{"compound": "clean NiAl(110)", "system": "surface Ni atom (bonded to 6 Al and 4 Ni, and to Cl of the adsorbate; 0.1 Å below the adsorbate-free surface's top heavy atom) beside reacted GaCl3 (split into Cl2Ga (on Al and Ni) and Cl (on Al and Ni)), 1.08 nm⁻² coverage", "method": "r²SCAN+rVV10", "remark": "other products may be lower", "minimum Ni–Al bond length [Å]": 2.37, "longest Ni–Al bond length [Å]": 2.61, "shortest Ni–Ni bond length [Å]": 2.79, "longest Ni–Ni bond length [Å]": 3.00, "substrate–adsorbate bond distance d(Ni–Cl) [Å]": 2.45}